Calculated properties

With DFT (r2SCAN), we obtain for F impurity at the Σ5 (310)[001] symmetric tilt grain boundary in face-centered cubic Au (solute at the Au site with the most free volume, 1 atom per 0.54 nm²) (remark: this method missed its lab check) a solute segregation energy, referenced to a substitutional site in bulk Au (negative values favour segregation) of -0.13 eV.